{"formula": "Ba2P2Se6", "sg": "P21/c", "xc": "r2SCAN and r2SCAN+rVV10", "static ε_r": 9}